Computed values

tetragonal Hg7STe6 (I-4m2) by r²SCAN → lattice constant a 4.604 Å, lattice parameter c 45.06 Å, calculated density 7.654 g/cm3, average nearest-neighbor distance ⟨dNN⟩ 2.797 Å
trigonal Ga2Ni2ScSr (P-3m1) by r²SCAN → elastic tensor component C33 100.2 GPa, elastic tensor component C44 17.48 GPa, Poisson's ratio (Hill) 0.340, polycrystalline P-wave velocity 4.336 km s⁻¹, vt (polycrystal) 2.133 km s⁻¹, θD from elastic constants 266.6 K
cubic CuNiMg2 (Fm-3m) by EAM (force field) → volume 16.9 Å³/atom
Ag2HgSnSTe3 (Cc) by N12 → Hill shear modulus 13.97 GPa, VRH-averaged elastic modulus E 37.63 GPa, Poisson's ratio (Hill) 0.347, polycrystalline P-wave velocity 3.062 km s⁻¹, vt (polycrystal) 1.482 km s⁻¹, θD from elastic constants 157.8 K
tetragonal PbSr3S4 (P4/mmm), fixed Sr3CaS4 cell by r²SCAN → bulk modulus 61 GPa
tetragonal Al2NiRu (P4/mmm), ε_biax = +3% in the (100) plane by LAK → density of states within about 0.2 eV of the Fermi energy 0.203 states/eV per atom, average Fermi velocity 6.806 10⁵ m/s
orthorhombic Cu2SrO3 (Pmmn), at a pressure of 20 GPa by GGA-PBEsol → lattice constant a 3.818 Å, lattice parameter b 11.26 Å, lattice parameter c 3.097 Å, calculated density 6.554 g/cm3, average nearest-neighbor distance ⟨dNN⟩ 1.950 Å, d_min(Sr–first shell) 2.456 Å
UPt2Si2 (I4/mmm) by GGA-PBEsol → lattice constant a 3.987 Å, lattice parameter c 10.35 Å, calculated density 13.81 g/cm3, average nearest-neighbor distance ⟨dNN⟩ 2.506 Å
orthorhombic Ga2Mg5Eu (Immm) by SevenNet-0 (machine-learned potential) → lowest zone-center optical phonon frequency (negative if imaginary) 53.41 cm^-1
tetragonal ZrHfSc6Mg4 (I4/mmm), ε_biax = -1% in the (001) plane by HISS → volume 23.6 Å³/atom
tetragonal Fe5Ta4Sc (P4/mmm) by WC → formation energy -0.22 eV atom⁻¹
triclinic C14H20MnN2O10 (P-1) by vdW-DF2 → formation energy -0.63 eV atom⁻¹
tetragonal VBaO2H (P4/mmm) by HSE → max. atomic spin moment ms 1.789 μ_B
orthorhombic Sn2SrSe3 (Immm) by HSE → calculated smallest direct gap 1.186 eV
tetragonal NiMoV2 (P4/mmm), at a pressure of 3 GPa by GGA-PBEsol → volume 12.7 Å³/atom
tetragonal AlCd4Hf5 (P4/mmm), ε_biax = +1% in the (001) plane by r²SCAN → strain along the (001) plane normal -1.414 %
cubic ZnPt2 (Fd-3m) by HSE → density of states within about 0.2 eV of the Fermi energy 0.709 states/eV per atom
trigonal Sn2Co3Ni6Pd (P-3m1) by SevenNet-l3i5 (machine-learned potential) → lowest zone-center optical phonon frequency (negative if imaginary) 39.81 cm^-1
cubic SnFeNbLi (F-43m), ε_biax = +0.5% in the (001) plane by GGA-PBEsol → volume 14.2 Å³/atom
trigonal MoTa2S2Se4 (P3m1) by rev-vdW-DF2 → formation energy -0.83 eV atom⁻¹
orthorhombic LaBaGe2 (Cmcm) by HSE → density of states within about 0.2 eV of the Fermi energy 0.548 states/eV per atom
CuPS3 (C2/m), C2/m order with 43% unlike pairs by BEEF-vdW (remark: doubtful: it includes the strain energy of another functional's geometry) → formation energy -0.01 eV atom⁻¹
orthorhombic AgCs2Cl (Cmcm) by r²SCAN → bulk modulus 11 GPa
trigonal HfNi (P31m) by r2SCAN+rVV10 → density of states within about 0.4 eV of the Fermi energy 0.818 states/eV per atom